Calculations on Ag substituting for Cu in BaCuSn in P-6m2 (1 in 8) with DFT-HSE06 yield a substitution energy of -0.17 eV.
With r2SCAN+SOC, we obtain for Zr on the Bi site ($\mathrm{Zr_{Bi}}$) in GeBi$_{2}$Te$_{4}$ in R$\bar{3}$m (1/8 substitution) (remark: doubtful: it includes the strain energy of another functional's geometry) a substitution energy of -2.02 eV.
With rVV10, we obtain for Cu on the Au site ($\mathrm{Cu_{Au}}$) in Ca$_{2}$Pd$_{3}$AuSi$_{4}$ in P$\bar{4}$m2 (1/4 substitution) (remark: doubtful: it includes the strain energy of another functional's geometry) a substitution energy of 0.14 eV.
Calculations on Ga on the Al site ($\mathrm{Ga_{Al}}$) in ordered In$_{0.8}$Al$_{0.2}$As$_{0.8}$Sb$_{0.2}$ in I$\bar{4}$m2 (1/5 substitution) with DFT-r2SCAN yield a substitution energy of 0.41 eV.